PBEsol run on Ta2W2CN3 in Fmm2 finished: volumetric mass density = 15.61 g/cc, mean distance to the closest neighbouring atom = 2.194 Å, a-axis lattice constant = 5.685 Å, lattice constant b = 5.820 Å, cell length c = 10.08 Å, mean bond length at the N site for 6-fold coordination = 2.201 Å
HSE06@PBE run on InGaAlAs3 in Imm2, (010) surface, 4.1 Å film finished: ionization potential (IP) = 5.59 eV
RPBE run on InGa3Sb4 in Amm2, neutral Ga interstitial, 32-atom cell finished: calculated gap between the highest occupied and lowest unoccupied levels = 0.000 eV
optB88-vdW run on Ta3N5 in Cmcm finished: calculated band-gap energy = 1.14 eV
PBEsol+D3(BJ) run on (010)-oriented ordered Ga0.25Al0.75P0.25As0.75 surface in Cm, 8.0 Å thick finished: calculated band-gap energy = 1.15 eV
WC run on scotlandite (PbSO3), (010) face, 8.0 Å thick (remark: doubtful: it includes the strain energy of another functional's geometry) finished: γ_surf = 0.57 J/m^2
Stillinger-Weber (force field) run on ordered Cd0.6Zn0.4S in Cm finished: atomic volume = 22.7 Å³ per atom
r²SCAN+rVV10 run on 2H-WS2 in P63/mmc finished: a-axis lattice constant = 3.173 Å, cell length c = 12.48 Å, volumetric mass density = 7.566 g/cc, mean distance to the closest neighbouring atom = 2.409 Å, average layer-to-layer distance = 6.240 Å; vs experimental value: a = 3.154, c = 12.362 Å (tungstenite), density 7.733 g/cm³ (tungstenite, hexagonal, 299 K, X-ray cell volume)
PBEsol run on Ca2SnP2Cl2 in Pm finished: Hill shear modulus = 12.16 GPa, Young's modulus E in the Hill approximation = 32.41 GPa
PBE+D3(BJ) run on α-SnO, 2D sheet, layer count 1 finished: EA = 2.39 eV; vs experimental value: SnO (P4/nmm): electron affinity 3.8 eV (printed film about 4 nm thick, UPS)
PBEsol run on TaC, (001) film, about 9 Å thick, with Nb for the outermost Ta finished: work function φ = 3.58 eV
HSE06 run on Sc2GaBAl4N8 in I-4m2 (remark: doubtful: it includes the strain energy of another functional's geometry) finished: E_mix (ref. ScGaAl2N4 and ScBAl2N4, both P-42m) = 37.43 meV/atom
WC run on (0001)-oriented hcp Gd surface in P63/mmc, 5.8 Å thick (remark: doubtful) finished: DOS within ~0.2 eV of EF = 3.040 states/eV per atom, spin polarization near the Fermi level = -39.42 %
PBEsol run on beta-Si3N4 in P63/m, oxygen replacing nitrogen (O_N) (site 2 of 2), 1 out of 16 (remark: doubtful) finished: total magnetic moment per cell = 0.000 μB, largest atomic spin magnetic moment = 0.000 μB
MACE-MPA-0+D3(BJ) (machine-learned potential) run on CdBiO2Cl in P21/m, sheet, 1 layer finished: cleavage energy Ecl = 0.90 J/m^2
PBEsol run on orthorhombic NiGe in Pnma, (100) surface, 10.7 Å film finished: γ_surf = 2.05 J/m^2